Simulation summary

| formula | space group | system | method | remark | result |
|---|---|---|---|---|---|
| the gas-phase dissociative ionization e⁻ + SiMe2(CF3) → SiMe(CF3)⁺ + CH3 + 2 e⁻ | - | - | PBE0-D3(BJ)//ωB97X-D3(BJ) | not checked against measurements | thermochemical threshold at 0 K 11.52 eV |
| Ru impurity in a Σ5(001) twist boundary of FCC Cu | - | solute in place of Cu, solute density per area 1.56 nm⁻² | LDA + Landauer transport | the same calculation in r2SCAN missed its lab check on pure metals' clean boundaries; what a magnetic solute adds depends strongly on the functional; the functionals differ on the solute's moment; may not be converged; its magnetic state is unsure | specific resistance of the spin-up channel 0.685 fΩ m²; spin-down areal resistance 0.686 fΩ m² |
| gas-phase oxidative addition Cu(hfac) + Si2H6 → Cu(SiH3)2(hfac) | - | hfac: hexafluoroacetylacetonate | PBE0-D3(BJ)//ωB97X-D3(BJ) | the same calculation in ωB97M-V missed its lab check on activation energies | enthalpy change at 298 K from the separated reactants to the singlet activated complex of step 2 of 2 -91.4 kJ mol⁻¹ |
| the aqueous reaction H2O2 + In(OH)2(NHIn(OH)2(H2O))(H2O) → In(OH)2(OOH)(H2O) + In(OH)2(NH2)(H2O) | - | undissociated molecules at 1 mol/L in pure water, no explicit solvent | ωB97M-V/C-PCM//B3LYP-D4 | checked against only a few measurements | G(products) − G(reactants) at 25 °C 13.7 kJ mol⁻¹ |
| In2O3 (amorphous) | - | O atom (of those within 4 Å) whose 1s level changes most at an O vacancy holding two H (charge 0) | LAK on r2SCAN geometries | such values missed their lab check; a learned potential made the glass; some sites aren't minima in HSE06; some sites include a lasting rearrangement of the glass | mean abs(C_Q) of ¹⁷O over 4 sites 3.48 MHz; ¹⁷O NMR quadrupolar coupling magnitude abs(C_Q), lowest of 4 sites 2.49 MHz; maximum absolute nuclear quadrupole coupling constant C_Q of oxygen-17 among 4 sites 5.12 MHz; 1σ scatter of absolute ¹⁷O C_Q values over 4 sites 1.15 MHz |
| amorphous InGaZnO_x (In/Ga/Zn molar ratio 3/1/2) | - | Zn atom (bonded to 4 O; 3.99 Å from the defect) at interstitial H (charge +1; as a hydroxyl; nearest metals In at 2.6 Å, In at 2.7 Å, In at 2.8 Å, Ga at 2.8 Å and In at 2.9 Å) | DFT (r2SCAN) | not checked against measurements; a learned potential made the glass; without the cell's charged background, about 0.2 eV higher per unit of positive charge; with the core hole its sign may differ | initial-state Zn 1s core-level binding energy shift relative to the Zn average in the defect-free film 0.62 eV; initial-state Zn 1s core-level binding energy shift relative to the same atom in the defect-free structure 0.26 eV |
| zinc-blende-type AlN alloyed with Ca and Si at cation fractions of 16.7% and 16.7%, respectively | - | stress-free, Al32Ca8Si8N48 SQS supercell, one configuration | DFT (PBEsol) | not checked against measurements | unit-cell dimension a 4.474 Å |
| bare monoclinic HfO2(001) | - | ordered monolayer of the phosphonic acid C4H11O3P (R-PO(OH)2 → RPO3H* + H*, R = butyl, H* on a surface anion) | rev-vdW-DF2 | this kind of calculation missed its lab check; at one density or more, includes a rearrangement of the surface; at one density or more, protons moved, so the layer isn't quite the equation's product | surface coverage giving the lowest energy per molecule, out of 2.53 and 3.79 2.53 molecules/nm² |
| CH3N(C)CH2(ads) → CH2N(C)CH2(ads) + H(ads) on Ni-terminated δ-Ni2Si(100) (axes b < a < c) | - | - | r2SCAN+rVV10//rev-vdW-DF2 | the same calculation in rev-vdW-DF2 missed its lab check | forward barrier Ea,fwd, referenced to the adsorbed reactant 0.84 eV |
| O2 interstitial in amorphous Ga-Zn oxide with a cation ratio of Ga:Zn = 1:1 | - | at a void-edge site hosting molecular O2 (S = 1) at q = 0, one O coordinated to Zn at 2.39 Å and the other to no metal | DD-PBE0 | a learned potential made the glass; not checked against measurements, and a related check on crystals missed; one site in one model | E_CBM - E(0/2−) 1.38 eV; E_CBM - E(0/−) 1.73 eV; E_CBM - E(−/2−) 1.04 eV |
| ZrSi (zirconium monosilicide) | #63 | Zr self-interstitial | RPBE + transition-state theory with r2SCAN vibrations | the same calculation in r2SCAN missed its lab check on diffusion in compounds; its lowest form is Zr on Si's site plus Si interstitial; a lower path may exist | lg D of the migrating defect in the [010] direction (b axis), D in cm² s⁻¹, 300 °C -15.5 |
| Si(001)-2x1 with a chemisorbed H layer | - | band of the bend of SiH bonded to B and two Si (mixed with the wag of BH2 bonded to two Si; the lower in wavenumber of 2 such; one mode per cell) at the reacting site after the step BH3(g) + H* → BH2* + H2(g) (at a surface Si atom), cell area 2.4 nm² | r2SCAN+rVV10 | not checked against measurements; this method's intensities are noisy on Si and Ge, and weak ones by twofold or more; the product may have lower forms | IR intensity per cell with the field normal to the surface 0.5 km/mol |
| (0001) surface of β-Si3N4 with NH2 and NH coverages of 6.0 and 6.0 nm⁻² | - | C atom (in C3H12HfN3; bonded to 3 H and C) of the adsorbed product of the step N-Hf(NH2)(NEtMe)2* + NH3 → N-Hf(NH2)2(NEtMe)* + HNEtMe (earlier: Hf(NEtMe)4 binds at N-H and loses NEtMe as HNEtMe, then NH3 replaces the grafted group's NEtMe with NH2, releasing HNEtMe), adsorbate coverage of 0.67 per nm² | r2SCAN ΔSCF on r2SCAN+rVV10 geometries | not checked against measurements; the product may have lower forms | C 1s core-level shift (CLS) relative to the C atom with 3 H and one C as nearest neighbors in the free Hf(NEtMe)4 molecule -1.60 eV; initial-state part of the C 1s shift (relative to C bonded to 3 H and C in gaseous Hf(NEtMe)4) -0.70 eV; final-state (screening) part of the C 1s shift (relative to C bonded to 3 H and C in gaseous Hf(NEtMe)4) -0.90 eV |
| NiSi (nickel monosilicide) | #62 | Cu incorporated on the Ni sublattice | DFT (r2SCAN) | not checked against measurements | relative formation energy of Cu (most stable site = 0) under extreme Ni-rich conditions, at which a native defect forms at no energy cost 1.64 eV; relative formation energy of Cu (most stable site = 0) under extreme Si-rich conditions, at which a native defect forms at no energy cost 0.00 eV; E_f − E_f,min for Cu sites at mid-range chemical potentials 0.00 eV |
| bare Ru(0001) surface | - | methoxo(methyl)bis(methylcyclopentadienyl)hafnium adsorbed on a full inhibitor layer of ethanol (bound by EtOH → C2H5O* + ½ H2; 5.7 per nm²), 1.57 nm² periodic slab, gas held at 10 Pa | transition-state theory on optB88-vdW//r2SCAN+rVV10 | not checked against measurements; with estimated vibrations | log₁₀ of the equilibrium fractional surface coverage of the undissociated molecule at 250 °C, reactions excluded -7.7 |
| InGaZnO4 (amorphous) | - | In atom (with a share of the trapped electrons; neighbours O at 2.19, 2.30, 2.37 and 2.56 Å; nearest metal Zn at 2.87 Å; 2.26 Å from the defect) at an O vacancy holding one H (charge -1; as H on metal; the missing O was bonded to 2 In and 2 Zn; nearest metals Zn at 1.6 Å, Zn at 2.2 Å, In at 2.3 Å, In at 2.6 Å and Zn at 3.1 Å) | HSE06 on r2SCAN geometries | such values missed their lab check, which had only other elements; a learned potential made the glass; it may ionize in a larger cell; metals trap two of the electrons, and in HSE06 such forms are almost never as stable as charge +1; includes a lasting rearrangement of the glass | C_Q(¹¹⁵In) -274 MHz; quadrupole asymmetry parameter η 0.35 |
| Ir_4 cluster on α-cristobalite SiO2(101) with 4.9 Si-CH3 groups per nm² | - | - | r2SCAN+rVV10 | this method missed its lab check; reactions weren't searched for, so a lower one may exist | ΔE (surface-bond-breaking vs lowest-energy intact configuration) -1.92 eV |
| ordered Hf0.5Zr0.5O2 | #2 | Ga incorporated on the Zr sublattice, atomically ordered alloy, each species in equilibrium with its pure elemental phase | r2SCAN with HSE06 band edges | not checked against measurements | formation energy ΔEf with the Fermi level at the center of the bandgap 6.34 eV; lowest-formation-energy charge state at midgap -1 e |
| gaseous Cu(acac)(OH2) | - | name: (acetylacetonato)(aqua)copper | ωB97M-V//ωB97X-D3(BJ) | - | Cu 4s AO contribution to the excess-electron MO (fragmented anion) 77 %; O 2p AO contribution to the excess-electron MO (fragmented anion) 4 %; fraction of the fragmented anion's excess-electron orbital lying outside the occupied free-atom shells 13 %; root-mean-square radius of the orbital occupied by the excess electron in the dissociated anion 2.2 Å |
| H2 dissociation (H2* → 2 H*) on Rh(111) with 9.9 preadsorbed CO per nm² | - | surface cell area 1.01 nm² | harmonic transition-state theory on rev-vdW-DF2 | this method missed its lab check on clean surfaces' barriers | log10 of the rate constant of the forward reaction in s⁻¹ at 200 °C 12.7; log10 of the rate constant of the forward reaction in s⁻¹ at 300 °C 12.7; log10 of the rate constant of the forward reaction in s⁻¹ at 400 °C 12.8; log10 of the site-normalized backward rate constant in s⁻¹ at unit coverages, 300 °C 9.1; log10 of the reactive sticking coefficient at 300 °C, neglecting site blocking by the layer -1.2 |
| elementary step CHNC* + * → CH* + CN* on Mo(111) | - | - | rev-vdW-DF2 | not checked against measurements | ΔE_rxn (species adsorbed separately) -0.98 eV |
| 4-layer MoSe2 slab with an AbA-CaC-AcA-CbC stacking sequence | - | anion positions in capital letters, lowest atomic plane first | HSE06 on r2SCAN+rVV10 geometries | not checked against measurements | layer-projected weight of the conduction band minimum (CBM) on layer 1 from the bottom 11 %; layer-projected weight of the conduction band minimum (CBM) on layer 2 from the bottom 39 %; layer-projected weight of the conduction band minimum (CBM) on layer 3 from the bottom 39 %; layer-projected weight of the conduction band minimum (CBM) on layer 4 from the bottom 11 % |
| [Ru(NH3)(H2O)5]³⁺(aq) | - | spin-1/2 octahedral complex | ωB97M-V/SMD//B3LYP-D4 with 12 explicit outer waters | - | total intrinsic atomic orbital (IAO) charge on the outer waters 0.91 e |
| an isolated pair of neutral Ca and As atoms | - | lowest electronic state found, classical scattering by the repulsive part of the potential, by centre-of-mass energy | scalar-relativistic CCSD(T) | not checked against measurements | transport cross-section σtr at E = 100 eV 3.95 Å²; transport cross-section σtr at E = 300 eV 2.32 Å²; transport cross-section σtr at E = 1000 eV 1.13 Å²; transport cross-section σtr at E = 3000 eV 0.557 Å² |
| β-Ga2O3 | C2/m | vacancy of O next to a vacancy of O, on the O site with 3 Ga neighbours at a mean 1.87 Å and the O site with 3 Ga neighbours at a mean 1.87 Å, net spin 1 μB at charge +1 and 0 μB at charge 0, in a metastable form at charge +1 | DD-r2SCAN | one charge is never the lowest (negative U); the host also self-traps holes; such barriers missed their lab check, and real ones can be far lower | Marcus activation energy for hole capture by the defect in charge state 0 0.29 eV |
| gas-phase reaction Sn(OtBu)4 → Sn(OtBu)3 + OtBu | - | - | r2SCAN-D4//PBE0-D3(BJ) | not checked against measurements | bond dissociation enthalpy at 298 K 297.6 kJ mol⁻¹ |
| gas-phase reaction e + CF3CHFCHF2 → CHF2CHCF3⁺ + F + 2e with rearrangement of the fragment ion | - | parent molecule: 1,1,1,2,3,3-hexafluoropropane | B2GP-PLYP-D3(BJ)//ωB97X-D3(BJ) | this method's mean absolute error is over its lab check's limit | thermochemical threshold at 0 K 13.69 eV |
| Be5Hf | #191 | r2SCAN lattice parameters and atomic positions | DFT (r2SCAN) | - | specific Sharvin conductance, (0001) plane 0.358 ×10¹⁵ S/m²; specific Sharvin conductance, (10-10) plane 0.428 ×10¹⁵ S/m²; specific Sharvin conductance, (11-20) plane 0.425 ×10¹⁵ S/m²; specific Sharvin conductance, (10-11) plane 0.404 ×10¹⁵ S/m² |
| isolated Co⁰–Tl⁰ atom pair | - | in the lowest electronic state located | scalar-relativistic r2SCAN | - | energy of the highest occupied orbital at an internuclear distance of 0.8 Å -4.22 eV; energy of the highest occupied orbital at an internuclear distance of 0.9 Å -5.00 eV; energy of the highest occupied orbital at an internuclear distance of 1 Å -4.94 eV; energy of the highest occupied orbital at an internuclear distance of 1.1 Å -4.95 eV; energy of the highest occupied orbital at an internuclear distance of 1.2 Å -4.61 eV; energy of the highest occupied orbital at an internuclear distance of 1.3 Å -4.27 eV |
| an isolated pair of neutral Li and Zn atoms | - | lowest electronic state found, relative to the separate atoms | scalar-relativistic MP2 | not checked against measurements | interaction potential at an internuclear distance of 1.3 Å 7.285 eV; interaction potential at an internuclear distance of 1.4 Å 5.421 eV; interaction potential at an internuclear distance of 1.5 Å 4.050 eV; interaction potential at an internuclear distance of 1.6 Å 3.036 eV; interaction potential at an internuclear distance of 1.8 Å 1.756 eV; interaction potential at an internuclear distance of 2 Å 0.918 eV |
| pristine Al(111) | - | surface Al atom (bonded to 2 Al, and to O and Mo of the adsorbate; 2.2 Å above the adsorbate-free surface's top heavy atom) beside the adsorbed product of the step MoO2Cl* → MoO2* + Cl* (earlier: MoO2Cl2 dissociates at its bond to Cl), adsorbate coverage of 0.91 per nm² | r2SCAN+rVV10 | the product may have lower forms | smallest bonded Al–Al distance 2.72 Å; longest Al-Al bond distance 2.80 Å; Al–O bond length to the adsorbate 1.72 Å; Al–Mo bond length to the adsorbate 2.82 Å |
| one Cu adatom on bare c-TaN(100) (distorted) | - | - | rev-vdW-DF2 | the same calculation in r2SCAN+rVV10 missed its lab check on barriers; a soft, vacancy-free slab, unlike the real crystal | activation energy for adatom hopping in the second easiest direction 0.228 eV |